Calculated properties

Calculations on Co<sub>5</sub>Cu<sub>2</sub> (Immm) with DFT (PBEsol) yield a frequency of the lowest Γ-point optical mode (negative values denote imaginary frequencies) of 82.31 cm⁻¹.